Simulation summary

| Formula | Space group | Case | Method | Remark | Result |
|---|---|---|---|---|---|
| K2LiScI3Br3 | Cm | - | GGA-PBEsol | - | formation energy per atom -1.7 eV atom⁻¹ |
| TiWSi | P4/nmm | - | r²SCAN | without LO-TO splitting | top zone-centre optical mode 397 1/cm |
| Y2ZnC | P6_3/mmc | - | r²SCAN | - | average volume per atom 21 Å^3/atom |
| Cu2Te2S | C2/m | (001) biaxial strain, ε = +3% | GGA-PBEsol | - | calculated band-gap energy 0.0 eV |